DFT results

At the LAK level, the point defect P_Si (next to 3 Ge and 1 Si) in Ge7Si3 (Cm) (on 1 of 9 sublattice sites) (remark: doubtful: it includes the strain energy of another functional's geometry) shows a substitution energy E_sub of 0.81 eV.

According to DFT-PBEsol, the point defect Au_Zn in cadmium zinc sulfide CdZnS2 (R3m) (on 1 of 7 sublattice sites) has a substitution energy E_sub of 2.54 eV.

According to DFT-PBE, the point defect B_Si (site 2 of 2) in GeSi5N8 (I-4) (on 1 of 20 sublattice sites) has a substitution energy E_sub of 2.89 eV.

At the PET-OMat-S (machine-learned potential) level, the point defect Al_In (site 4 of 4) in In4Sb3As (P3m1) (on 1 of 16 sublattice sites) shows a substitution energy E_sub of -0.13 eV.

At the DFT (r2SCAN) level, the point defect Ga_Ge (site 2 of 5) in WGeSi (Cm) (on 1 of 15 sublattice sites) shows a substitution energy E_sub of -0.38 eV.

According to SevenNet-l3i5 (machine-learned potential), the point defect Nb_W in tantalum tungsten molybdenum nitride Ta2WMoN4 (P-6m2) (on 1 of 4 sublattice sites) has a substitution energy E_sub of -2.08 eV.

According to DFT-PBEsol, Co substituting for Fe in LiFeP (P4/nmm) (1 in 8) has a substitution energy E_sub of -0.29 eV.

At the DFT (r2SCAN) level, the point defect Ga_Sn in SnSi3C4 (P-43m) (on 1 of 8 sublattice sites) (remark: doubtful) shows a substitution energy E_sub of -0.22 eV.

According to r2SCAN+rVV10, the point defect P_Sb in Na3SbO4 (P-43n) (on 1 of 4 sublattice sites) (remark: doubtful: it includes the strain energy of another functional's geometry) has a substitution energy E_sub of -4.82 eV.

At the SevenNet-l3i5 (machine-learned potential) level, the point defect Zn_Ga (site 3 of 3) in gallium aluminum phosphide Ga3Al4P7 (R3m) (on 1 of 9 sublattice sites) shows a substitution energy E_sub of 0.41 eV.

At the SevenNet-l3i5 (machine-learned potential) level, the point defect Cd_Ga in Ga4Sb3P (P-43m) (on 1 of 16 sublattice sites) shows a substitution energy E_sub of 0.11 eV.

At the PBE+D3(BJ) level, the point defect Sb_S (site 3 of 3) in W2S3Se (P-6m2) (on 1 of 18 sublattice sites) shows a substitution energy E_sub of 2.79 eV.

According to DFT (LDA), Mg substituting for Si (site 1 of 5) in Si5C (C2/m) (1 in 20) (remark: doubtful: it includes the strain energy of another functional's geometry) has a substitution energy E_sub of 1.17 eV.

According to DFT-PBE, the point defect Y_Sc (site 2 of 2) in scandium aluminum nitride Sc3Al2N5 (C2/m) (on 1 of 9 sublattice sites) (remark: doubtful: it includes the strain energy of another functional's geometry) has a substitution energy E_sub of 1.27 eV.

According to DFT (LDA), the point defect Sb_Zn in stannite Cu2ZnSnS4 (on 1 of 4 sublattice sites) (remark: doubtful: it includes the strain energy of another functional's geometry) has a substitution energy E_sub of 3.13 eV.

According to PET-OMAD-S (machine-learned potential), the point defect As_In (next to 10 Au and 2 Ni) in Ni-Au-Ag-In compound Ni5Au7AgIn3 (Amm2) (on 1 of 6 sublattice sites) has a substitution energy E_sub of 1.03 eV.

According to DFT-PBE, Ge substituting for N in wurtzite AlN (P63mc) (under +2.4% of biaxial strain in the (0001) plane, 1 in 24) (remark: doubtful: it includes the strain energy of another functional's geometry) has a substitution energy E_sub of 7.68 eV.

At the WC level, the point defect B_Sn in magnesium tin antimonide MgSnSb2 (R3m) (on 1 of 7 sublattice sites) (remark: doubtful: it includes the strain energy of another functional's geometry) shows a substitution energy E_sub of 1.89 eV.

According to MACE-MPA-0 (machine-learned potential), Se substituting for As (site 2 of 2) in Ga7As4Sb3 (R3) (1 in 8) has a substitution energy E_sub of -0.08 eV.

According to PBE+D3, the point defect In_Ga in CuAu-ordered Ga2SbAs (P-4m2) (on 1 of 16 sublattice sites) (remark: doubtful: it includes the strain energy of another functional's geometry) has a substitution energy E_sub of 0.24 eV.

According to DFT-PBEsol, the point defect Co_Ga (site 2 of 2) in defect chalcopyrite ZnGa2S4 (on 1 of 10 sublattice sites) has a substitution energy E_sub of 2.36 eV.

According to MACE-MPA-0 (machine-learned potential), the point defect Sn_Sb (next to 1 Ga and 3 In) in Ga2InAsSb2 (P3m1) (on 1 of 8 sublattice sites) has a substitution energy E_sub of 0.50 eV.

At the SevenNet-0+D3(BJ) (machine-learned potential) level, the point defect Ge_Al in scandium indium aluminum oxide ScInAl2O6 (P-3m1) (on 1 of 6 sublattice sites) shows a substitution energy E_sub of 4.47 eV.

According to SevenNet-l3i5+D3(BJ) (machine-learned potential), the point defect Cl_O (4-fold site) in SnSiO4 (Cmmm) (on 1 of 16 sublattice sites) has a substitution energy E_sub of 2.94 eV.